Simulation summary

Calculations on a pair of H atoms in an O vacancy of amorphous InGaZnO4 (cooling rate 3 K/ps) (mean over sites) with HSE06 (relaxed in HSE06) + transition-state theory with r2SCAN prefactors (remark: a learned potential made the glass; not checked against measurements; in r2SCAN it would probably ionise first at some sites) yield a log10 of the hop rate (s⁻¹) for the lowest-barrier H jump between metal atoms, charge state 0, 100 °C of 3.6. With RPBE on rescaled r2SCAN geometries, we obtain for an unsupported 1.1-nm-thick nanosheet with (110) faces, made of Al3Os2 (I4/mmm, tetragonal) (5 atomic layers, 300 K, current along [1-1-1]) (remark: not checked against measurements) a Sharvin conductance per width GSh/W at a Fermi-level offset of -0.2 eV of 6.27 G₀/nm, a Sharvin conductance per width GSh/W at a Fermi-level offset of -0.1 eV of 7.05 G₀/nm, a Sharvin conductance per width GSh/W at a Fermi-level offset of +0.1 eV of 5.74 G₀/nm and a Sharvin conductance per width GSh/W at a Fermi-level offset of +0.2 eV of 4.94 G₀/nm. With DD-RSH-CAM, we obtain for Ar at an interstitial site (Ar(i)) in SeZn an Ar–Zn nearest-neighbour bond length for charge +2 of 2.56 Å and an Ar–Zn nearest-neighbour bond length for charge 0 of 2.60 Å. With r2SCAN+rVV10, we obtain for the reaction B-N + HBr → B-Br + H-N of one molecule with one B-N bond in a-SiBCN (8 at.% H, Si28B24N54C8H10 supercell) (at one 1.47 Å bond picked for a low product, with the attacked B bonded to 3 N, and the leaving N to 3 B at angles of 96° and 118° to the bond, in the product) (remark: the glass is a bond-switching model; the attacked bond doesn't fully break) an attacked-B Bader charge of 2.16 e, an atoms-in-molecules (AIM) net charge of the leaving nitrogen of -1.94 e, a net Bader charge on the reacting molecule's Br of -0.59 e and a Bader charge on the transferred H atom of 0.44 e. With r2SCAN, we obtain for the C vacancy complexed with a vanadium dopant on a Si site in 4H-CSi (on the hexagonal site of C and the quasi-cubic site of Si, net spin 0 μB at charge -1 and 1 μB at charge -2, in a metastable form at charge -1) (remark: may be a broken-symmetry spin state; such values missed their lab check) an emission bandwidth at 0 K for hole capture by a center of charge -2 of 0.35 eV. With optB88-vdW//rev-vdW-DF2, we obtain for BH2I(ads) → BHI(ads) + H(ads) on the Mo(111) surface (remark: the same calculation in rev-vdW-DF2 missed its lab check; the path may rise further; only an estimate, as no saddle converged; a reactant or product has no intact minimum; further bonds break past the saddle) an activation energy from the adsorbed reactant of 0.02 eV. Calculations on the reaction Si2Cl6* → 2 SiCl3* on Ni-terminated δ-Ni2Si(100) (axes b < a < c) precovered with 1.9 PF3 per nm² (1.05 nm² cell) with RPBE//rev-vdW-DF2 (remark: close to its periodic image, so may depend on the cell's size; any barrier to entering the layer is left out; only an estimate, as no saddle converged) yield an ETS relative to the gas-phase reactant of 2.17 eV. With r2SCAN, we obtain for the symmetrical tilt grain boundary (30-32)[1-210] in hcp hafnium (remark: not checked against measurements) a Griffith work of fracture of the perfect crystal on the boundary planes of 4.00 J/m^2. With HSE06, we obtain for H at an interstitial site complexed with the W vacancy (H(i)–V(W)) in 2H-S2W (2H polytype, at the measured lattice, charge 0, Cs symmetry) a bond length r(H–S) in the defect centre of 1.350 Å. Calculations on an extra S atom in amorphous WN (in one cell, at the highest saddle of the easiest endless path, with nearby atoms N 2.17, W 2.25, W 2.26, W 2.58, W 2.64, W 2.84 Å away, without zero-point energy) with RPBE on rescaled r2SCAN geometries (remark: not checked against measurements; the glass itself settled at a site, which makes this unsure; a most stable site has a host atom moved to another place, and a lower one may have been missed; an unconverged hop may be higher; for H in metallic glasses such barriers are mostly above the measured ones; a learned potential made the glass) yield a diffusion barrier of 3.89 eV. Calculations on the band of the skeletal bend at CH bonded to two C and Ru (mixed with the antisymmetric Ru-C stretch of CH bonded to two C and Ru; one mode per cell) at the reacting site after the step O-H* + Ru(EtCp)(dmpd) → O-Ru(EtCp)* + Hdmpd (dmpd = 2,4-dimethylpentadienyl) on hydroxylated (-111)-oriented monoclinic HfO2 surface with 2.3 × 10¹⁴ terminal and 2.3 × 10¹⁴ bridging OH per cm² (1.3 nm² cell) with rev-vdW-DF2 (remark: not checked against measurements; the product may have lower forms) yield a per-cell infrared absorption intensity for light polarized normal to the surface of 6.1 km/mol. Calculations on a shorted capacitor of polar (Pca21) Hf0.5Zr0.5O2 (001) between Ti-ended TiN(111) electrodes (8 cation planes thick, ordered alloy, rock-salt TiN strained to fit the film, abrupt single-domain model, polarization counted from cubic fluorite, with W in place of the metal of the electrode's first plane at its top interface, polarized away from the top interface) with PBEsol on r2SCAN+rVV10 geometries (remark: the same calculation in HSE06 missed its lab check; the film became distorted at an interface) yield an electron SBH at the interface on the tail side of the polarization vector of 1.12 eV, an electron Schottky barrier height with polarization pointing toward the interface of 0.30 eV, a p-type SBH (polarization away from the interface) of 2.88 eV and a p-type Schottky barrier with polarisation pointing towards the interface of 3.70 eV. With rev-vdW-DF2, we obtain for the surface reaction cyclo[C(CH3)(NCH3)N(CH3)Si](a) → SiC(CH3)(NCH3)2(a) on the Co(0001) facet (remark: not checked against measurements) an energy of reaction with all species adsorbed separately of 0.44 eV. Calculations on the reaction O-H* + AlCl3 → O-AlCl2* + HCl (first ligand exchange) on hydroxylated monoclinic-phase ZrO2 (001), bridging OH site density 7.5 per nm² (1.07 nm² cell) with ωB97M-V//r2SCAN+rVV10 (remark: not checked against measurements) yield a precursor-state adsorption energy before reaction (negative = bound) of -2.92 eV, a ΔE_rxn from the separated reactants to the separated products of -2.02 eV, a reaction energy ΔE, separated reactants → separated products, at the most favorable site found of -2.51 eV, a reaction energy from separated reactants to adsorbed products, before desorption of -2.50 eV and an E_des (product) of 0.48 eV. Calculations on N on O's site next to O on N's site in Si2N2O (Cmc21) (charge +1, spin 1/2, about C1 symmetry, nucleus: O with 3 Si at 1.77 to 1.79 Å, part of the defect, 2.86 Å from the atom with the most spin) with r2SCAN on HSE06 geometries (remark: in a test radical the isotropic part was over 25% off the all-electron value) yield a ¹⁷O isotropic hyperfine coupling constant of 3.54 MHz and a ¹⁷O dipolar hyperfine coupling T (A∥ = a_iso + 2T) of -0.10 MHz. Calculations on a C dopant on an O site (C(O)) in hexagonal La2O3 (P-3m1, trigonal) (net spin 0 μB at charge +4 and 1 μB at charge +3, in a metastable form at charge +4) with DD-r2SCAN (remark: one charge is never the lowest (negative U)) yield a configuration-coordinate difference ΔQ between the q = +4 and q = +3 equilibrium geometries of 3.33 amu^½ Å and a maximum displacement of any atom between the q = +4 and q = +3 geometries of 0.16 Å. With r2SCAN, we obtain for Cu grain-boundary diffusion in fcc Rh along the Σ5 (210)[001] symmetric tilt boundary (remark: this method missed its lab check) a Cu–V pair migration energy along [001] (Rh sites) of 1.12 eV, a Cu–V pair migration energy along [1-20] (Rh sites) of 1.43 eV, a diffusion barrier of the Cu interstitial or interstitialcy along [001] of 1.29 eV and a diffusion barrier of the Cu interstitial or interstitialcy along [1-20] of 1.79 eV. Calculations on O vacancy with added S near the amorphous ZrO2/amorphous Al2O3 interface (0.1 Å into the amorphous Al2O3 from interface 1) with HSE06 (remark: one site in one model) yield a net magnetic moment (spin only) in charge state 0 of 0.00 Bohr magnetons, a shortest bond length of the S atom, to Al, charge state 0 of 2.206 Å and a Q(S) from IAO analysis, charge state 0 of -0.47 e. With HSE06 on r2SCAN geometries, we obtain for interstitial Na at the threading mixed (a+c) dislocation in ZnO (P63mc) (Burgers vector 1/3⟨11-23⟩, line along [0001], glide plane (1-100), lowest core structure found, one defect per 10.4 Å of line) (remark: the same calculation in r2SCAN missed its lab check in Si; may not be converged with the cell's size) a dislocation binding energy of the defect with charge +1, positive if attractive of 1.44 eV. Calculations on one impact of a neutral 25 eV Ar atom on Ge(100)-(2×1), with one Cl on each dimer atom (incident along the normal, aimed at a point 0.1 Å from the highest Ge atom, on a line that passes 0.70 Å from Cl 2.0 Å above the top and 0.10 Å from Ge at the top, slab at 0 K, depths below the host's highest atom, negative above it) with r2SCAN molecular dynamics (remark: one trajectory, not a mean) yield an E_kin of the projectile at 1.2 fs of 25.01 eV, an E_kin of the projectile at 7.1 fs of 24.94 eV, an E_kin of the projectile at 13 fs of 24.04 eV, an E_kin of the projectile at 19.3 fs of 18.65 eV, an E_kin of the projectile at 25.5 fs of 8.60 eV and an E_kin of the projectile at 29.5 fs of 5.49 eV. Calculations on the aqueous oxidation of the Si-Ge bond of Si(OH)3-Ge(GeH3)3 (a cluster model of SiGe) by peracetic acid (3 further explicit waters, etchant at 1 mol/L, multistep oxidation) with LC-ωPBE-D3(BJ)/SMD//B3LYP-D4 (remark: this method missed its lab check) yield a ΔGRC relative to isolated reactants (T = 25 °C) of 13.0 kJ mol⁻¹, a Gibbs free energy of the first transition state (Si-O bond formation and H transfer) relative to the separated reactants at 25 °C of 70.0 kJ mol⁻¹, a free-energy difference at 25 °C (first intermediate, an adduct, minus separated reactants) of 73.2 kJ mol⁻¹, a ΔG(IM2) relative to isolated reactants (adduct, T = 25 °C) of 41.8 kJ mol⁻¹, a G_rel(TS3) referenced to separated reactants, Ge-O bond making, Si-Ge and O-O bond breaking plus H transfer, 25 °C of 85.9 kJ mol⁻¹ and a free energy of the product complex with respect to the isolated reactants at 25 °C of -447.8 kJ mol⁻¹. Calculations on a Ga dopant on an Al site complexed with a C dopant on a N site (Ga(Al)–C(N)) in AlN (charge +1, spin 1, about C1 symmetry, nucleus: Al with 3 N at 1.85 Å and 1 C at 2.15 Å, 2.15 Å from the atom with the most spin) with PBEsol on HSE06 geometries yield an aluminum-27 nuclear quadrupole coupling eQV_zz/h of 15.8 MHz and a site spin magnetisation (Voronoi-cell integration) of 0.067 electrons. Calculations on Ru(EtCp)2 adsorbed on Ru(10-15) precovered with 11.8 H per nm² (1.69 nm² cell) with rev-vdW-DF2 (remark: an adsorbate's ring lies on the surface, and has nearly left its metal; an adsorbed state may be short-lived) yield a Bader net charge Q_ads of -0.39 e, a work function shift upon adsorption of -1.42 eV and a largest harmonic frequency of the adsorbed species of 3143 cm-1. Calculations on the band of the O-H stretch of hydrogen-bonded OH bonded to Si (the higher in wavenumber of 2 such; one mode per cell) at the reacting site after the step O-H* + SiMe3(OEt) → O-SiMe2(OEt)* + CH4 on (101) surface of α-cristobalite SiO2 with 4.9 Q³ silanols/nm² (1.6 nm² cell) with r2SCAN+rVV10 (remark: such values missed their lab check in r2SCAN+rVV10; the product may have lower forms) yield a harmonic normal-mode frequency of 3558 cm-1 and an ω_harm (D in place of H) of 2595 cm-1.